monoclinic C₅H₁₀N₂Te₂ (space group C2/c), at 4 GPa
functional: rVV10
electron effective mass: 1.19 m₀